Simulation summary

Mg₃MoN₄ in C2/m | r2SCAN | calculated VBM–CBM gap: 2.04 eV
LiNd2HO3 in Immm | r2SCAN (remark: 4f levels left out) | calculated VBM–CBM gap: 2.34 eV